First-principles data

* Mg4ZnCdO6 [C2/m, monoclinic]: rev-vdW-DF2 electron effective mass m* 0.30 m0
* zincblende cadmium monosulfide [F-43m, cubic], +0.5% axial strain in the [001] direction: LAK energy relative to the unstrained structure 0.023 meV atom⁻¹, σ (uniaxial, tension positive) 0.117 GPa
* HfCuAl [Immm, orthorhombic]: HSE DOS within ~0.2 eV of EF 0.522 states/eV per atom
* dititanium carbide [P42/mnm, tetragonal]: GGA-PBEsol ρλ product along [001] 9.189 10⁻¹⁶ Ω m²
* RhPtZnSn [Pmmm, orthorhombic]: GGA-PBEsol bulk modulus B0 187 GPa
* NaLi3Sr2Se4 [Cm, monoclinic]: PET-MAD-S 1.6 (machine-learned potential) bulk modulus B0 37 GPa
* tetragonal H4NBr, +1.5% axial strain in the [100] direction: HSE06+D3 calculated bandgap energy 5.63 eV
* CsBrF2 [R-3m, rhombohedral], biaxially strained by +0.75% in the (0001) plane: HSE calculated lowest direct band-gap energy E_dir 4.897 eV